## dissociation of adsorbed Ni(CO)4 into adsorbed Ni(CO)3 and CO on the Al/Ni-terminated NiAl(110) surface bearing 10.7 H atoms per nm², 0.94 nm² of surface per periodic cell
RPBE//rev-vdW-DF2 results
remark: the saddle has no imaginary mode on a rigid slab; the layer rearranges into a higher form than its reference, and a lower one may exist; the clean surface was searched harder than the layer; the clean surface's value is doubtful
transition-state destabilisation relative to the clean surface, both energies referenced to the gas (positive = less stable): 1.52 eV

## Ti [P63/mmc], point defect P_i, P at its preferred site, with 6 Ti in its coordination shell
r2SCAN meta-GGA results
remark: rough, from a coarse k-mesh
V_rel: 21.1 Å^3